According to DFT (r2SCAN), diffusion of interstitial Cu in TaSi2 (tantalum silicide) (P6222, No. 180) has a copper Bader net charge in the minimum-energy state of -1.75 e, a magnetic moment of Cu in the lowest-energy state of 0.0 Bohr magnetons, a relaxation volume in the lowest-energy state of 16.5 Å^3, a minimum Cu-Si distance in the ground state of 2.11 Å and a minimum Cu-Ta distance in the ground state of 2.67 Å.

According to LAK on r2SCAN geometries, an O atom (bonded to 1 In, 1 Ga and 1 Zn; 2.67 Å from the defect) at an O vacancy holding one H (charge -1; as H on metal; the missing O was bonded to 2 In and 2 Zn; nearest metals Zn at 1.7 Å, Zn at 1.9 Å, In at 2.7 Å, In at 2.7 Å and Ga at 3.2 Å) in a-InGaZnO4 model prepared by cooling at 270 K/ps (remark: such values missed their lab check; a learned potential made the glass; metals trap two of the electrons, and in HSE06 such forms are almost never as stable as charge +1; includes a lasting rearrangement of the glass) has a ¹⁷O C_Q of 2.39 MHz.

At the PBE0-D3(BJ) level, the gas-phase reaction Si(CH2Ph)F3 → SiF3 + CH2Ph shows a BDE at 298 K of 348.7 kJ/mol and a reaction entropy ΔS_r (298 K, 1 bar) of 178 J/(mol K).

At the HSE06 on r2SCAN geometries level, a Zn atom (bonded to 3 O; to 4 O without the defect; 1.52 Å from the defect) at an O vacancy (charge 0; the missing O was bonded to 1 Ga and 3 Zn; nearest metals Zn at 1.5 Å, Ga at 1.6 Å, Zn at 2.2 Å, Zn at 2.6 Å and Zn at 2.8 Å) in amorphous oxide with a metal composition of In:Ga:Zn = 1:1:4 (remark: such values missed their lab check; a learned potential made the glass; includes a lasting rearrangement of the glass) shows a nuclear quadrupole coupling constant C_Q of ⁶⁷Zn of 25.5 MHz.

According to DFT (r2SCAN), interstitial Mo in amorphous TiO2 (charge state +6, E_F at midgap, averaged over the lowest-energy site of each cell) (remark: not checked against measurements; a learned potential made the glass) has a solution energy relative to bulk Mo of -5.13 eV and a formation energy with μ_Mo set to the energy of an isolated Mo atom of -10.75 eV.

At the r2SCAN + T-matrix and Boltzmann transport level, a Sb-on-In substitution (Sb_In) in InP (indium phosphide) (charge +2, defect conc. 1E20 cm-3, w/o free-carrier scattering) (remark: this method missed its lab check on dopants that give free carriers; the defect's scattering is probably a little low) shows an average phonon-defect scattering rate at 0.5 THz of 0.0070 ns⁻¹, an average phonon-defect scattering rate at 1 THz of 0.13 ns⁻¹, an average phonon-defect scattering rate at 1.5 THz of 3.8 ns⁻¹, an average phonon-defect scattering rate at 2 THz of 42 ns⁻¹ and an average phonon-defect scattering rate at 3 THz of 40 ns⁻¹.

At the transition-state theory on rev-vdW-DF2//r2SCAN+rVV10 (no better than guessing on published processes) level, the initial uptake of TiCl4 with no inhibitor on native copper oxide, modeled as Cu2O(100) with 5.6 bridging OH groups per nm², versus amorphous TiO2 with 4.1 OH groups per nm² (precursor pressure of 10 Pa) (remark: this method missed its lab check on sticking probabilities; first steps on ideal surfaces, not a film's selectivity; one patch of a glass that a learned potential made; the limits are for a further step that takes 1 s or no time; this approach missed its lab check on selectivity; uptake on TiO2 may be too high) shows a lower limit of log10 of the uptake rate on oxidised Cu over that on TiO2 at 350 °C of -1.1 and an upper limit of log10 of the uptake rate on oxidised Cu over that on TiO2 at 350 °C of 0.0.

At the RPBE//r2SCAN+rVV10 level, the reaction CCTBA → Co2(CO)5(C6H10)* + CO* (CCTBA = dicobalt hexacarbonyl tert-butylacetylene) on pristine Ru(0001) (simulation cell cross-section 1.01 nm²) (remark: r2SCAN+rVV10 missed its lab check on barriers; a lower path may exist) shows a transition-state energy relative to the separated reactants of -2.18 eV.

At the rev-vdW-DF2 level, In-substituted RhAl(110) (one Al replaced in the terminating Al/Rh plane) shows an In height above the topmost atoms of the clean surface of 0.52 Å, an off-centre displacement of the indium atom of 0.52 Å, an In–Rh NN distance of 2.73 Å, an In–Al NN distance of 3.04 Å, a q_Bader(In) of 0.42 e and a max. host atom displacement of 0.06 Å.

At the ωB97M-V//r2SCAN+rVV10 level, the ligand transfer F* + SiCl4 → Cl* + SiFCl3, which hands Cl to a top Al atom (originally bonded to 3 O and 3 F; already with 1 Cl in place of as many F) on surface-fluorinated α-Al2O3(0001), 15.3 F nm⁻² (1.37 nm^2 surface supercell) (remark: not checked against measurements) shows an adsorption energy E_ads prior to reaction, with negative values for exothermic adsorption of -0.35 eV and a ΔE_r between separated reactants and separated products, surface in its lowest-lying structure found of 0.73 eV.

According to ωB97M-V//ωB97X-D3(BJ), bond cleavage in gaseous ZnF(NH2)⁻ yielding Zn(NH2)⁻ and a neutral F atom (remark: not checked against measurements) has an E_diss at 0 K of 4.42 eV.

According to B3LYP-D4/C-PCM, the aqueous cleavage of the Si-H bond of SiH2(SiH3)-H (a cluster model of silicon) by HF (3 further explicit waters, etchant at 1 mol/L, direct path with no adduct) (remark: this method missed its lab check) has an increase in Gibbs energy at 25 °C across the pair of points setting the barrier in ωB97M-V of 104.5 kJ/mol.

At the rev-vdW-DF2 level, the dissociation of adsorbed CH3C(O)2CHC(CH3)O into adsorbed acetylacetonate and adsorbed O on Rh(111) (acac: acetylacetonate) (remark: not checked against measurements) shows an energy change of the surface reaction, each species adsorbed on its own of -0.90 eV.

According to harmonic transition-state theory on optB88-vdW//rev-vdW-DF2, the reaction BH3* → BH2* + H* on Ir(111) (remark: the same calculation in rev-vdW-DF2 missed its lab check on barriers; the saddle is mainly another motion than the bond's breaking; further bonds break past the saddle) has a log10 of the rate constant of the forward reaction in s⁻¹ at 200 °C of 13.0, a log10 of the rate constant of the forward reaction in s⁻¹ at 300 °C of 13.1, a log10 of the rate constant of the forward reaction in s⁻¹ at 400 °C of 13.1, a log₁₀(k_−1/s⁻¹), reverse step, per site with θ = 1 for each reacting adsorbate, T = 300 °C of 12.5 and a log10 of the reactive uptake coefficient per gas-surface collision at T = 300 °C of 0.0.

At the PBE0-D3(BJ)//ωB97X-D3(BJ) level, the gas-phase electron–GaHI collision process yielding the GaI⁺ fragment ion, a neutral H atom and 2 free electrons (remark: not checked against measurements) shows a 0 K thermochemical limit for the reaction of 10.08 eV.

At the PBEsol + spin-orbit coupling + Boltzmann transport level, bcc W(110) capped with a thin melt-quenched TaN layer (44×10¹⁴ atoms/cm² in the layer, 2-sample average, 114 Å² lateral cell) (remark: the same calculation in r2SCAN missed its lab check; a learned potential made the layer) shows a drift-momentum loss fraction 1 − p on electron scattering (specular = 0) of 0.700, a resistivity increase due to surface scattering times film thickness, per surface, for thick films, averaged over the direction of current flow of 11.04 μΩ cm nm, a (ρ − ρ_bulk)·d per surface of a thick film, current parallel to [001] of 12.86 μΩ cm nm and a (ρ − ρ_bulk)·d per surface of a thick film, current parallel to [1-10] of 9.21 μΩ cm nm.

According to rev-vdW-DF2, the acetylacetonate detachment step on Al–Co-terminated CoAl(110) (Al(N(CH3)2)2(acac)* → Al(N(CH3)2)2* + acac*) (acac: acetylacetonate) (remark: this method puts whole depositions too far uphill) has an energy change of the surface reaction, each species adsorbed on its own of 0.39 eV.

At the scalar-relativistic LDA level, an isolated pair of neutral Na and Te atoms (lowest electronic state found, relative to the separate atoms) (remark: not checked against measurements) shows a pair potential V(r) at r = 0.7 Å of 391.5 eV, a pair potential V(r) at r = 0.8 Å of 246.6 eV, a pair potential V(r) at r = 0.9 Å of 153.2 eV, a pair potential V(r) at r = 1 Å of 95.77 eV, a pair potential V(r) at r = 1.1 Å of 61.06 eV and a pair potential V(r) at r = 1.2 Å of 39.86 eV.

At the ωB97X-D3(BJ) level, gaseous SnCl2(OMe) (name: dichloro(methoxo)tin) shows a shortest centre–ligand Sn–Cl bond distance of 2.317 Å, a largest Sn–Cl separation between centre and ligand of 2.334 Å, a distance between the tin and oxygen atoms of 1.955 Å, an angle subtended at Sn by two Cl atoms of 108 degrees, a smallest Cl–Sn–O valence angle of 104 degrees and a maximum Cl-Sn-O angle of 106 degrees.

At the r2SCAN+rVV10 level, the reaction N-H* + Hf(NMe2)4 → N-Hf(NMe2)3* + HNMe2 (Hf(NMe2)4 = tetrakis(dimethylamido)hafnium) at a full inhibitor layer of HCOOH (bound by HCOOH + NH2* → CHO2* + NH3; 4.3 per nm²), less one molecule per cell, on amorphous Si3N4 film surface with NH2 and NH site densities of 4.3 and 4.3 nm⁻², respectively (simulation cell cross-section 1.16 nm²) (remark: not checked against measurements; its edge-sharing tetrahedra may be unusually reactive; one patch of a glass that a learned potential made; the slab has a lower form) shows a reaction energy with the products still adsorbed, referenced to the separated reactants of -1.12 eV.

At the PBEsol on r2SCAN+rVV10 geometries level, a zero-bias MIM junction of FE Hf0.5Zr0.5O2(001) (Pca2_1) with Mo(110) on both sides (thickness 8 cation layers, ordered alloy, bcc-Mo strained to the film's in-plane lattice, single domain, abrupt interfaces, cubic fluorite as the polarization reference, top interface enriched by 1/2 N per outermost cation, polarization pointing down) (remark: not checked against measurements; includes any change in the interface's reconstruction) shows a ΔE vs. the stoichiometric interface (ref. N2, 0 K, uncorrected) of -1.89 eV per N added.

According to r2SCAN+rVV10, atomic H adsorbed on α-quartz SiO2(0001) with 9.7 F per nm² (surface concentration 0.70E14 cm-2) has a closest nonbonded contact between adsorbate H and surface Si of 3.23 Å.

According to harmonic transition-state theory on RPBE//rev-vdW-DF2, I atom transfer from adsorbed SiI3 to the Si-terminated NiSi2(111) surface, leaving SiI2* (remark: an earlier saddle may be higher; no saddle was found on the path; a reactant or product has no intact minimum) has a log10 of the rate constant of the forward reaction in s⁻¹ at 200 °C of 10.5, a log10 of the rate constant of the forward reaction in s⁻¹ at 300 °C of 11.1 and a log10 of the rate constant of the forward reaction in s⁻¹ at 400 °C of 11.6.

According to HSE06 on r2SCAN geometries, an In atom (bonded to 6 O; 3.06 Å from the defect) at interstitial H (charge +1; as a hydroxyl; nearest metals Zn at 2.4 Å, In at 2.5 Å, In at 2.8 Å, In at 3.0 Å and In at 3.1 Å) in amorphous oxide with a metal composition of In:Ga:Zn = 5:1:3 (remark: such values missed their lab check, which had only other elements; a learned potential made the glass) has a ¹¹⁵In quadrupole coupling C_Q (eQV_zz/h) of -342 MHz.

At the r2SCAN+rVV10 level, a surface O atom (bonded to H and Zn, and to Hf of the adsorbate; donating an H bond to O; 0.5 Å above the adsorbate-free surface's top heavy atom) beside the adsorbed product of the step O-H* + Hf(NMe2)4 → O-Hf(NMe2)3* + HNMe2 on hydroxylated wurtzite ZnO(0001) (5.6 bridging OH/nm²) (areal coverage of 0.92 per square nanometer) (remark: the slab has an unscreened polarization field; the product may have lower forms) shows an oxygen–hydrogen bond length of 0.99 Å, an oxygen–zinc bond length of 2.00 Å, an O(surface)-Hf(adsorbate) bond distance of 2.06 Å and a H···acceptor distance of the hydrogen bond donated to O of 1.73 Å.

According to harmonic transition-state theory on r2SCAN+rVV10//rev-vdW-DF2, the surface reaction Al(CH3)F2_ads → AlF2_ads + CH3_ads over Mo(321) (remark: the same calculation in rev-vdW-DF2 missed its lab check on barriers) has a log10 of the rate constant of the forward reaction in s⁻¹ at 200 °C of 11.9, a log10 of the rate constant of the forward reaction in s⁻¹ at 300 °C of 12.0, a log10 of the rate constant of the forward reaction in s⁻¹ at 400 °C of 12.1, a log₁₀(k_−1/s⁻¹), reverse step, per site with θ = 1 for each reacting adsorbate, T = 300 °C of 6.6 and a log10 of the reactive uptake coefficient per gas-surface collision at T = 300 °C of 0.0.

At the scalar-relativistic r2SCAN level, the isolated neutral Na–As diatomic system (lowest unrestricted SCF solution located) shows an expectation value of the S² operator with the atoms 1.8 Å apart of 2.01, an expectation value of the S² operator with the atoms 2 Å apart of 2.01, an expectation value of the S² operator with the atoms 2.2 Å apart of 2.01 and an expectation value of the S² operator with the atoms 2.4 Å apart of 2.02.

According to harmonic transition-state theory on r2SCAN+rVV10//rev-vdW-DF2, the reaction Rh(CH3C(O)CHC(CH2)O)(acac)* → Rh(acac)* + CH3C(O)CHC(CH2)O* on Si-terminated MnP-type RhSi(011) (axes b < a < c) (acac: acetylacetonate) (remark: the same calculation in rev-vdW-DF2 missed its lab check on barriers; the surface itself rearranges; the saddle is mainly another motion than the bond's breaking) has a log10 of the rate constant of the forward reaction in s⁻¹ at 200 °C of 10.3, a log10 of the rate constant of the forward reaction in s⁻¹ at 300 °C of 10.6, a log10 of the rate constant of the forward reaction in s⁻¹ at 400 °C of 10.8 and a log₁₀(k_−1/s⁻¹), reverse step, per site with θ = 1 for each reacting adsorbate, T = 300 °C of -0.7.

According to rev-vdW-DF2, an ordered monolayer of the sulfonic acid C8H18O3S (R-SO3H → RSO3* + H*, R = octyl, H* on a surface anion) on pristine m-HfO2(001) (2.53 molecules/nm², 2 per cell) (remark: this kind of calculation missed its lab check; includes a rearrangement of the surface) has a film thickness from the topmost atom of the uncoated substrate to the topmost atom of the monolayer, ignoring hydrogen of 6.9 Å.

According to DFT (r2SCAN), a Cu-on-Li substitution (Cu_Li) in ferroelectric LiNbO3 (R3c, No. 161) has a distance between Cu and its nearest neighbor O in the +4 charge state of 1.89 Å, an off-center distance of the Cu dopant, charge state +4 of 0.23 Å, a distance between Cu and its nearest neighbor O in the +3 charge state of 1.89 Å, an off-center distance of the Cu dopant, charge state +3 of 0.21 Å, a distance between Cu and its nearest neighbor O in the +2 charge state of 1.99 Å and an off-center distance of the Cu dopant, charge state +2 of 0.17 Å.

According to LAK, MgCu4In intermetallic (F-43m, No. 216) (remark: not checked against measurements) has a combined area of the spin-up and spin-down Fermi surfaces of 35.8 Å⁻², a ⟨v_F⟩ of 8.33 ×10⁵ m/s and an electronic density of states at the Fermi energy, N(E_F) of 0.438 states/(eV atom).

At the r2SCAN+rVV10 level, a 2-atom W nanocluster on a single-layer 1T-HfS2 nanosheet (lowest in energy among the flat-lying isomers) shows a minimum W-W interatomic distance in the cluster of 2.30 Å, a shortest distance to a surface S atom of 2.30 Å, a Bader net charge on the supported cluster (positive = electron-deficient) of 1.20 e, a cluster net spin magnetic moment from Hirshfeld analysis of 0.0 Bohr magnetons and a cluster/support interaction energy with the isolated cluster kept at its adsorbed geometry (positive for attraction) of 4.42 eV.